First-principles data

bare NiSi(010), in the setting Pnma, whose b is the shortest axis, surface Ni atom (bonded to 4 Si, and to S of the adsorbate; 0.2 Å above the adsorbate-free surface's top heavy atom) beside intact adsorbed SO2, coverage 0.89 per nm²
functional: r2SCAN ΔSCF on r2SCAN+rVV10 geometries
remark: its lab check passed, but had no case like this; the thin slab distorts; the surface is metastable, as it has a lower form; its calibration, in a metal, may not carry over
Ni 2p3/2 BE (vs. EF, one-point calibration to experiment): 853.17 eV